Calculated properties

We ran r²SCAN on the Sn₄NiPd(101) surface (P4/mmm) (d_slab = 7.3 Å) and found that its density of electronic states g(E) within roughly 0.2 eV on either side of the Fermi level is 0.452 states/eV per atom.
We ran N12 on the (100) surface of La2Ni4P3 (I-4m2) (7.9 Å film) and found that its density of electronic states g(E) within roughly 0.2 eV on either side of the Fermi level is 0.670 states/eV per atom.
When Sc₂As (P4/nmm) is calculated with r²SCAN, the density of electronic states g(E) within roughly 0.2 eV on either side of the Fermi level is 0.743 states/eV per atom.
We ran GGA-PBEsol on the NiCoAs(10-10) surface (P-62m) (d_slab = 10.4 Å) and found that its density of electronic states g(E) within roughly 0.2 eV on either side of the Fermi level is 0.944 states/eV per atom.